Compound; Space group; System; Method; Result
TaGe2 (tantalum digermanide); Pnma, orthorhombic; -; r2SCAN; "reflectivity at 589 nm 40.41 %; real part of the complex refractive index at 589 nm 3.862; real part of the complex refractive index at 193 nm 1.767; Im(ñ) at 193 nm 3.338"
Zr2AuGa3; R-3m, rhombohedral; -; r2SCAN; "reflectivity at 589 nm 47.44 %; real part of the complex refractive index at 589 nm 3.214; Im(ñ) at 589 nm 2.589; real part of the complex refractive index at 193 nm 1.358; Im(ñ) at 193 nm 2.545"
ordered Hg0.5Zn0.5Te; P3m1, trigonal; -; vdW-DF2; "reflectivity at 589 nm 43.13 %; real part of the complex refractive index at 589 nm 4.023; Im(ñ) at 589 nm 1.751; real part of the complex refractive index at 193 nm 1.119; Im(ñ) at 193 nm 2.034"
TiVCr2N4; Pmmm, orthorhombic; external pressure of 4 GPa; r2SCAN; "reflectivity at 589 nm 40.12 %; real part of the complex refractive index at 589 nm 2.107; Im(ñ) at 589 nm 2.103; real part of the complex refractive index at 193 nm 2.207; Im(ñ) at 193 nm 1.769"
ZrIrCuAl; F-43m, cubic; -; r2SCAN; "reflectivity at 589 nm 44.87 %; real part of the complex refractive index at 589 nm 4.237; Im(ñ) at 589 nm 1.821; real part of the complex refractive index at 193 nm 1.982; Im(ñ) at 193 nm 2.383"
CrRh2Pb; I4/mmm, tetragonal; +2% (001) biaxial strain; LDA; "reflectivity at 589 nm 57.51 %; real part of the complex refractive index at 589 nm 3.301; Im(ñ) at 589 nm 3.546; real part of the complex refractive index at 193 nm 1.588; Im(ñ) at 193 nm 2.111"
AlNi2Cu5; C2/m, monoclinic; -; PBEsol; "reflectivity at 589 nm 61.10 %; real part of the complex refractive index at 589 nm 2.092; Im(ñ) at 589 nm 3.457; real part of the complex refractive index at 193 nm 1.215; Im(ñ) at 193 nm 1.855"
CePtSi; I41md; -; OFR2; "reflectivity at 589 nm 55.89 %; real part of the complex refractive index at 589 nm 2.380; Im(ñ) at 589 nm 3.187; real part of the complex refractive index at 193 nm 1.503; Im(ñ) at 193 nm 1.872"
PbBeZn2Te4; P3m1, trigonal; -; HSE12; "reflectivity at 589 nm 30.04 %; real part of the complex refractive index at 589 nm 3.412; Im(ñ) at 589 nm 0.203; real part of the complex refractive index at 193 nm 1.761; Im(ñ) at 193 nm 2.482"
CaAuAs; P-6m2, hexagonal; -; PBEsol; "reflectivity at 589 nm 46.10 %; real part of the complex refractive index at 589 nm 3.637; Im(ñ) at 589 nm 2.343; real part of the complex refractive index at 193 nm 1.653; Im(ñ) at 193 nm 1.792"
HfZrTaSe6; R3; -; TASK; "reflectivity at 589 nm 36.36 %; real part of the complex refractive index at 589 nm 3.214; Im(ñ) at 589 nm 1.564; real part of the complex refractive index at 193 nm 2.287; Im(ñ) at 193 nm 1.750"
NbWAu8; P4/m, tetragonal; using the NbWPd8 cell parameters; r2SCAN; "reflectivity at 589 nm 47.03 %; real part of the complex refractive index at 589 nm 3.501; Im(ñ) at 589 nm 2.486; real part of the complex refractive index at 193 nm 1.400; Im(ñ) at 193 nm 2.091"
NbIr; P2/m, monoclinic; -; PBEsol; "reflectivity at 589 nm 57.16 %; real part of the complex refractive index at 589 nm 3.741; Im(ñ) at 589 nm 3.529; real part of the complex refractive index at 193 nm 1.381; Im(ñ) at 193 nm 2.877"
Zn2Hg4SSe5; P3m1, trigonal; -; PBEsol; "reflectivity at 589 nm 29.46 %; real part of the complex refractive index at 589 nm 3.231; Im(ñ) at 589 nm 0.650; real part of the complex refractive index at 193 nm 2.075; Im(ñ) at 193 nm 1.963"
MgCd2SnSe4; Imm2; -; mBEEF; "reflectivity at 589 nm 30.98 %; real part of the complex refractive index at 589 nm 3.284; Im(ñ) at 589 nm 0.825; real part of the complex refractive index at 193 nm 1.666; Im(ñ) at 193 nm 1.666"
HfTiRhAg3; P4mm, tetragonal; -; PBEsol; "reflectivity at 589 nm 51.94 %; Im(ñ) at 589 nm 2.993; Im(ñ) at 193 nm 2.317"